Q: What does SOGGA give for W2RhAl [I4/mmm] (on the lattice of W2RhCo)?
A: The density of states within about 0.2 eV of the Fermi energy is 0.667 states/eV per atom and the ⟨v_F⟩ is 4.297 10⁵ m/s.